Within r²SCAN, Ag2NaHCl4 in Fmm2 is found to have an electron mass (along c) of 0.30 m_e, an electron mass (along a) of 0.33 m_e and an electron mass (along b) of 0.43 m_e.
Within r²SCAN+rVV10, C8H7NO2S in P21/c is found to have an electron mass (at 6° from a) of 3.0 m_e, an electron mass (along b) of 4.6 m_e and an electron mass (at 6° from the normal to the ab plane) of 6.0 m_e.
NaFrCl2 in P4/nmm was studied in r²SCAN+rVV10, where its electron mass (in the ab plane) equals 0.37 m_e and its electron mass (along c) equals 0.38 m_e.
CdLiNa2Br5 in Cmc21 was studied in r²SCAN+rVV10, where its electron mass (along a) equals 0.31 m_e, its electron mass (along c) equals 0.37 m_e and its electron mass (along b) equals 0.39 m_e.
Sb2O5 (antimony pentoxide) in Cmmm was studied in r²SCAN, where its electron mass (along c) equals 0.18 m_e, its electron mass (along b) equals 0.18 m_e and its electron mass (along a) equals 0.19 m_e.
MgTe2 in Pnnm was studied in r²SCAN+rVV10, where its electron mass (along b) equals 0.33 m_e, its electron mass (along c) equals 0.43 m_e and its electron mass (along a) equals 0.72 m_e.
ScK3Sb2S6 in C2/m was studied in r²SCAN+rVV10, where its electron mass (along a) equals 0.41 m_e, its electron mass (along b) equals 0.43 m_e and its electron mass (normal to the ab plane) equals 28 m_e.
Within r²SCAN, TlRu(PO4)2 in R-3 is found to have an electron mass (in the ab plane) of 1.9 m_e.
Tl3HoSc2Te6 in C2/m was studied in r²SCAN+rVV10, where its electron mass (along a) equals 0.53 m_e, its electron mass (along b) equals 0.60 m_e and its electron mass (normal to the ab plane) equals 22 m_e.
Cu2InO4 in I41/a was studied in r²SCAN, where its electron mass (in the ab plane) equals 1.5 m_e and its electron mass (along c) equals 1.2 m_e.
Within r²SCAN+U, CoFeP2O8 in P1 is found to have an electron mass (at 5° from a) of 4.9 m_e and an electron mass (at 18° from the normal to the ab plane) of 22 m_e.
VTl2LiCl5 in Cmc21 was studied in r²SCAN+U+rVV10, where its electron mass (along a) equals 0.30 m_e and its electron mass (along c) equals 0.95 m_e.
Within r²SCAN, K2UTiN4 in P2/m is found to have an electron mass (along b) of 0.80 m_e, an electron mass (at 3° from a) of 1.7 m_e and an electron mass (at 3° from the normal to the ab plane) of 14 m_e.
Within r²SCAN, LiHF2 (lithium bifluoride) in R-3m is found to have an electron mass (in the ab plane) of 0.74 m_e and an electron mass (along c) of 0.79 m_e.
Within r²SCAN, Ca3P4 in Fdd2 is found to have an electron mass (along c) of 0.49 m_e, an electron mass (along b) of 0.49 m_e and an electron mass (along a) of 1.5 m_e.
Ba3Sn2Sb4 in C2/c was studied in r²SCAN+rVV10, where its electron mass (along b) equals 0.34 m_e, its electron mass (at 14° from c) equals 0.44 m_e and its electron mass (at 14° from the normal to the bc plane) equals 1.3 m_e.
C3H8Cl5N2NaO2Os in P-1 was studied in r²SCAN+rVV10, where its electron mass (at 10° from [1−1−1]) equals 23 m_e.
BiRbBr4 in C2/c was studied in r²SCAN+rVV10, where its electron mass (along a) equals 2.0 m_e, its electron mass (along b) equals 4.6 m_e and its electron mass (normal to the ab plane) equals 5.8 m_e.
Ag3TeS3Br in R3m was studied in r²SCAN+rVV10, where its electron mass (in the ab plane) equals 0.25 m_e and its electron mass (along c) equals 0.44 m_e.
Within r²SCAN+rVV10, SnCl2F2 (tin dichloride difluoride) in P-1 is found to have an electron mass (at 15° from [110]) of 0.50 m_e, an electron mass (at 5° from the normal to the ab plane) of 0.86 m_e and an electron mass (at 10° from [1−10]) of 1.1 m_e.
Within r²SCAN+rVV10, AgSrSbSe3 in P21/m is found to have an electron mass (along b) of 0.13 m_e, an electron mass (at 5° from a) of 0.34 m_e and an electron mass (at 5° from the normal to the ab plane) of 7.0 m_e.
NiSrC2 in Amm2 was studied in r²SCAN, where its electron mass (along a) equals 0.71 m_e, its electron mass (along b) equals 1.3 m_e and its electron mass (along c) equals 2.1 m_e.
Within r²SCAN+rVV10, SrIn2Se4 in I422 is found to have an electron mass (in the ab plane) of 0.51 m_e and an electron mass (along c) of 0.17 m_e.
Within r²SCAN+rVV10, CrRb4Se4 in P42/nmc is found to have an electron mass (in the ab plane) of 2.2 m_e and an electron mass (along c) of 11 m_e.
AuBiS2 in Pm was studied in r²SCAN+rVV10, where its electron mass (at 13° from c) equals 0.24 m_e, its electron mass (at 13° from the normal to the bc plane) equals 0.30 m_e and its electron mass (along b) equals 0.45 m_e.
CoAg3F6 in Immm was studied in r²SCAN+U, where its electron mass (along a) equals 0.54 m_e, its electron mass (along c) equals 0.54 m_e and its electron mass (along b) equals 0.56 m_e.
C19H15ClN4O in Cc was studied in r²SCAN+rVV10, where its electron mass (at 2° from the normal to the ab plane) equals 4.0 m_e, its electron mass (at 2° from a) equals 6.6 m_e and its electron mass (along b) equals 7.3 m_e.
Li2MgI2Br2 in Cmmm was studied in r²SCAN+rVV10, where its electron mass (along a) equals 0.43 m_e, its electron mass (along c) equals 0.45 m_e and its electron mass (along b) equals 0.48 m_e.
Nd2WO6 (neodymium oxytungstate) in C2/c was studied in r²SCAN, where its electron mass (at 19° from c) equals 1.9 m_e, its electron mass (at 19° from the normal to the bc plane) equals 5.0 m_e and its electron mass (along b) equals 9.6 m_e.
Within r²SCAN+rVV10, Mg(BF4)2 (magnesium tetrafluoroborate) in C2/c is found to have an electron mass (at 2° from c) of 0.62 m_e, an electron mass (along b) of 0.68 m_e and an electron mass (at 2° from the normal to the bc plane) of 0.70 m_e.
CsCeMnTe3 in Cmcm was studied in r²SCAN+rVV10, where its electron mass (along c) equals 9.2 m_e.
Within r²SCAN, OsSr2O5 in Pnma is found to have an electron mass (along a) of 1.6 m_e, an electron mass (along b) of 2.6 m_e and an electron mass (along c) of 10 m_e.